## a Si dangling bond (backed by two Si and one O) near the interface of Al2O3 on Si(001), 0.6 Å into the Si from interface 1, the upper (001) face of Si against Al2O3, total charge +1, reaction: Si-H + H in a bond of the channel → bare Si + H2
r²SCAN results
remark: one path at one site in one model; an end point may not be fully relaxed; the path dips below its end; the same calculation in HSE06 missed its lab check
total-energy change from initial to final state: 0.21 eV

## amorphous In-Ga-Zn-O (In:Ga:Zn = 1:1:2), O atom (neighbours Ga at 1.78 Å (which has 3 O), Zn at 1.90 Å (4 O), In at 2.10 Å (5 O); 2.86 Å from the defect) at an O vacancy (charge +1; the missing O was bonded to 1 In and 2 Ga; nearest metals Ga at 1.8 Å, Ga at 1.8 Å, In at 2.3 Å, Zn at 3.1 Å and Ga at 3.4 Å)
r²SCAN results
remark: not checked against measurements; a learned potential made the glass; this form is never the stable one in HSE06
one-third of the trace of the ¹⁷O hyperfine tensor: -24.9 MHz
¹⁷O HFC tensor principal value of least magnitude: -15.4 MHz
principal ¹⁷O HFCC (middle in magnitude): -15.7 MHz
¹⁷O hyperfine principal value (largest in magnitude): -43.7 MHz

## H interstitial in amorphous In-Ga-O (In:Ga = 1:1), +1 charge, hydroxyl H on an O linked to In at 2.12, 2.16 Å, next O at 1.71 Å from H
r²SCAN results
remark: a learned potential made the glass; this method's wavenumbers just missed their lab check
harmonic wavenumber of the O–H stretching mode: 3252 cm^-1
O–H bond length: 0.987 Å
QTAIM charge of H: 0.62 e

## amorphous SiO2 with a surface OH concentration of 4.1 per nm², reaction O-H* + Si2H6 → O-SiH3* + SiH4 (first ligand exchange), lateral cell area of 1.45 nm²
r²SCAN+rVV10 results
remark: one patch of a glass that a learned potential made
q_B(reacting O, TS): -1.55 e
q_B(reacting H, TS): 0.53 e

## amorphous In-Ga-Zn-O (In:Ga:Zn = 1:2:1), O atom (neighbours Ga at 1.83 Å (which has 4 O), Ga at 1.87 Å (4 O), Zn at 1.97 Å (4 O); 2.59 Å from the defect) at interstitial H (charge 0; as H on metal; nearest metals Zn at 1.9 Å, Ga at 2.7 Å, Ga at 3.0 Å, Ga at 3.2 Å and Zn at 3.4 Å)
LAK on r²SCAN geometries results
remark: a learned potential made the glass; the structure isn't a minimum in HSE06; this form is never the stable one in HSE06
one-third of the trace of the ¹⁷O hyperfine tensor: -34.0 MHz
¹⁷O HFC tensor principal value of least magnitude: -27.8 MHz
principal ¹⁷O HFCC (middle in magnitude): -28.1 MHz
¹⁷O hyperfine principal value (largest in magnitude): -46.1 MHz

## clean Cu(111), reaction HfCp(NMe2)3 → C11H22HfN3* + H* (by C-H scission; HfCp(NMe2)3 = (cyclopentadienyl)tris(dimethylamido)hafnium) at a full inhibitor layer of butyl(dimethylamino)dimethylsilane (bound by SiMe2(nBu)(NMe2) → SiC8H20N* + ½ H2; 1.3 per nm²), slab cell with a surface area of 1.48 nm²
r²SCAN+rVV10 results
remark: not checked against measurements; a product has no bond to the surface, and might desorb
ΔE_rxn (separated reactants → adsorbed products): 0.30 eV

## clean Co(0001), reaction MoCl5 → MoCl4* + Cl* at a full inhibitor layer of (dimethylamino)trimethylsilane (bound by SiMe3(NMe2) → SiC5H14N* + ½ H2; 2.0 per nm²), slab cell with a surface area of 1.47 nm²
r²SCAN+rVV10 results
remark: an unconfirmed saddle; the inhibitors move aside, over an unknown barrier
Mo–Cl distance of the forming or breaking bond in the activated complex: 3.41 Å
Mo–Co distance of the forming or breaking bond in the activated complex: 2.79 Å
Cl–Co distance of the forming or breaking bond in the activated complex: 2.31 Å

## gaseous InH, name: indium monohydride
CCSD(T)//ωB97X-D3(BJ) results
remark: not checked against measurements
vertical ionisation energy (VIE): 8.05 eV
adiabatic ionization energy: 8.04 eV
EA (vertical): 0.27 eV
adiabatic electron affinity: 0.29 eV
anion vertical electron detachment energy (VEDE): 0.28 eV

## the reaction CH3NC(CH3)O* + O* → CH3C(O)NCH2* + OH* on Rh(111)
RPBE//rev-vdW-DF2 results
remark: not checked against measurements
surface reaction energy ΔE, each adsorbate in its own cell: 0.43 eV

## the reaction Ti(N(CH3)2)(Cp)* → Ti(Cp)* + N(CH3)2* on N/Ti-terminated TiN(100)
rev-vdW-DF2 results
remark: the saddle has no imaginary mode on a rigid slab
Ti–N distance in the transition state, breaking bond: 4.26 Å
net QTAIM charge on the adsorbate in the transition state: 0.05 e
ZPE(TS) − ZPE(reactant state): -0.04 eV

## amorphous phase of Hf2Si2O5N2, reaction Hf-O + H2O → Hf-OH + H-O of one molecule with one Hf-O bond, at one 1.96 Å bond picked for a low product, with the attacked Hf bonded to 6 O, and the leaving O to 2 Hf at an angle of 147° to the bond, with the molecule beside it, before it reacts
r²SCAN+rVV10 results
remark: a learned potential made the glass; other bonds change too
distance between the attacked Hf and the leaving O: 1.97 Å
Hf–O distance (attacked atom to the molecule's O): 2.46 Å
distance between the attacking molecule's oxygen and the transferring hydrogen: 0.99 Å
distance d(O–H) between the leaving and transferred atoms: 3.75 Å

## 6-atom Co cluster on CH3-terminated Si(111), with one CH3 per top-layer Si atom, lowest-energy isomer identified, without surface reaction
HSE06+D3(BJ)//r²SCAN+rVV10 results
remark: the same calculation in r2SCAN+rVV10 missed its lab check; a larger cell may hold a lower, longer shape; rests on an intact structure that is metastable against reacting with the surface
mean adsorption energy per atom relative to free atoms (positive = exothermic): 1.67 eV
E_4 + E_2 − E_N (adsorbed clusters, N the total number of atoms): -1.91 eV

## isolated neutral Co–Pb atom pair, zero of energy at infinitely separated atoms, lowest electronic state obtained
scalar-relativistic ωB97M-V results
remark: not checked against measurements
V(r = 0.35 Å): 7862.0 eV
V(r = 0.4 Å): 5373.7 eV
V(r = 0.45 Å): 3801.8 eV
V(r = 0.5 Å): 2747.4 eV
V(r = 0.6 Å): 1464.7 eV
V(r = 0.7 Å): 816.3 eV

## the reaction SiCl* → Cl* + Si* on Ni/Si-terminated NiSi(010) (axes b < a < c)
optB88-vdW//rev-vdW-DF2 results
remark: not checked against measurements
surface reaction energy ΔE, each adsorbate in its own cell: 0.05 eV

## H3PO4-induced Zr–O bond scission in Zr(OH)3-OSi(OH)3 (a cluster representing zirconium silicate) in water, alternative path (not the lowest found) with the incoming ligand adding to the metal first, 3 extra explicit waters, 1 M etchant
LC-ωPBE-D3(BJ)/SMD//B3LYP-D4 results
remark: this method missed its lab check; the metal has fewer neighbors than in many solids, so may react far more easily than its film; the metal may hold too few waters; ωB97M-V's barriers on metals are below measured ones; forms with a further bridge, which can be much lower, were left out
effective activation Gibbs energy at 25 °C (maximum rise above the lowest preceding minimum, reactants included): 52.4 kJ/mol

## gaseous AgF2⁺, triplet, cation of: silver difluoride
ωB97X-D3(BJ) results
remark: a ground state's spin is unsure
Ag partial atomic charge (Hirshfeld): 0.96 e
lowest F Hirshfeld atomic charge: -0.11 e
Hirshfeld charge of the most positive fluorine atom: 0.15 e
unpaired spin population on silver from Hirshfeld analysis: 0.47
lowest Hirshfeld spin population on a single F atom: 0.55
most positive spin population of an individual fluorine atom from Hirshfeld analysis: 0.98